Computed values

| Crystal | Space group | Case | Functional | Remark | Result |
|---|---|---|---|---|---|
| TlCr5Se8 | C2/m | neutral Tl_i, 28-atom cell | DFT-r2SCAN | - | largest shift of a host atom 1.407 Å |
| BaCu | R-3m | (11-20) surface plane, 6.6 Å film | SG4 | doubtful: it includes the strain energy of another functional's geometry | surface energy 0.57 J/m² |
| NaCuZrTe3 | Pnma | - | MACE-MPA-0+D3(BJ) (machine-learned potential) | - | volume 25.3 Å³ per atom |
| Sc3CoRh2Pt6 | C2/m | - | DFT-r2SCAN | - | net moment 0.23 μB per atom |
| Al2GaS3 | C2/m | - | DFT-r2SCAN | doubtful: it includes the strain energy of another functional's geometry | energy of formation -0.93 eV per atom |
| SrPd12 | Immm | Cd_Pd (site 2 of 3), 1 in 24 | DFT-r2SCAN | - | substitution energy -1.38 eV |
| Mo2Sb3 | C2/m | - | PET-MAD-S 1.6 (machine-learned potential) | - | volume 21.6 Å³ per atom |
| Ir2CoNi | I-4m2 | (100) surface, 7.2 Å film | DFT-HSE06 | - | calculated band gap 0.00 eV |
| MgZn3SeTe3 | Pmm2 | - | HSEsol | - | mean electron mass 0.14 electron masses |
| FrK2As | Fm-3m | Si_As, 1 in 8 | r²SCANh | doubtful | calculated widest gap near the Fermi level 0.859 eV; calculated gap between filled and empty levels 0.859 eV |
| Rh4Pt | I4/m | - | PET-OMat-S (machine-learned potential) | - | bulk modulus 245 GPa |
| Co2Ni3PtCu8 | C2 | - | DFT-PBEsol | - | volume 11.3 Å³ per atom |
| Ti2Al | P63/mmc | - | DFT-r2SCAN | - | lattice constant a 4.543 Å; lattice constant c 5.524 Å; density 4.128 g/cm³; mean distance to the nearest neighbour 2.669 Å; shortest distance between two atoms 2.623 Å |
| Mg5HfAu6 | P-1 | - | DFT-r2SCAN | - | density of states within about 0.4 eV of the Fermi level 0.349 states/eV per atom |
| C15 ScIr2 | - | Y_Sc, 1 in 8 | DFT-PBEsol | - | substitution energy -0.18 eV |
| SnPtSe4 | P-3m1 | neutral V_Se (site 1 of 4), 48-atom cell, from the pure elements | HSE06+D3(BJ) | doubtful: it includes the strain energy of another functional's geometry | defect formation energy 2.60 eV |
| RbTlI2 | R3m | - | r²SCAN+SOC | - | hole mass (harmonic mean over directions) 1.873 m_e |
| Ta3Nb2TiC6 | P1 | neutral Ti_Nb (site 1 of 2), 24-atom cell | DFT-r2SCAN | - | mean outward shift of the defect site's first shell of neighbours -0.023 Å; largest shift of a host atom 0.025 Å |
| ZrNb2VN4 | Pmm2 | W_Nb (site 1 of 2), 1 in 8 | DFT-HSE06 | doubtful: it includes the strain energy of another functional's geometry | substitution energy 1.76 eV |
| V5Sn | Cmmm | (100) surface plane, 6.5 Å film | PET-OMAD-S (machine-learned potential) | - | surface energy 2.18 J/m² |
| B2 ScPt | - | (110) surface plane, 9.2 Å film | r²SCAN+SOC | - | density of states within about 0.2 eV of the Fermi level 0.419 states/eV per atom |
| Tl2SeBr6 | I4/m | neutral Tl vacancy, 36-atom cell | DFT-r2SCAN | - | mean outward shift of the defect site's first shell of neighbours 0.036 Å; largest shift of a host atom 0.117 Å |
| Cs3Cl2Br | P-3m1 | (11-20) surface, 9.9 Å film | PBEsol+D3(BJ) | - | ionization potential 5.26 eV |
| RhPt8Pd2 | C2/m | (001) surface plane, 17.8 Å film | DFT-r2SCAN | - | work function 5.04 eV |